PBEsol on rescaled r²SCAN geometries run on nickel monosilicide [Pnma], freestanding 1.28 nm (100) film, atomic layers: 20, termination: Si on Ni (both surfaces), as-cut outer layer spacing: 0.87 Å, adsorbate: Cl (ordered, top surface), coverage: 5.4 atoms/nm² (remark: not checked against measurements) finished: adsorption energy per Cl atom (against ½ Cl2, negative if bound, without zero-point energy) = -2.23 eV